Simulation summary

trigonal GeC5 in P3m1, under biaxial strain of +1.2% in the (0001) plane | DFT (PBEsol) (remark: without LO-TO splitting) | ω_max(Γ): 1232 cm^-1
hexagonal Au2Th in P6/mmm, P = 1.5 GPa | DFT (r2SCAN) (remark: without LO-TO splitting) | ω_max(Γ): 146 cm^-1